Computed values

DFT-PBEsol run on MgCdZn2O4 (Pm, No. 6) finished: harmonic mean of the directional hole effective masses = 0.485 m0
DFT-r2SCAN run on Mg4ZrTiO8 (C2/m, No. 12) (remark: doubtful) finished: harmonic mean of the directional hole effective masses = 1.886 m0
DFT-PBE run on TiO2 (Fm-3m, No. 225), on the lattice of ZrO2 finished: harmonic mean of the directional hole effective masses = 0.567 m0 [observed: unstrained TiO2 (anatase, I41/amd): hole mass = 0.8 m_e (298 K)]
DFT-r2SCAN run on α-WO3 (P4/ncc, No. 130), +2.4% biaxial strain in the (001) plane (remark: doubtful) finished: harmonic mean of the directional hole effective masses = 1.599 m0, elastic strain energy = 7.510 meV/atom
revPBE run on zinc-blende CdTe (F-43m) finished: harmonic mean of the directional hole effective masses = 0.165 m0 [observed: hole mass = 0.66 m_e (zincblende)]
PBE+D3 run on gamma-Ge3N4 (Fd-3m) (remark: doubtful) finished: harmonic mean of the directional hole effective masses = 0.956 m0
DFT-PBE run on Hf2GeSiO8 (C2/m, No. 12) finished: harmonic mean of the directional hole effective masses = 1.780 m0
TPSS run on HgPbSSe (P3m1, No. 156) finished: harmonic mean of the directional hole effective masses = 0.741 m0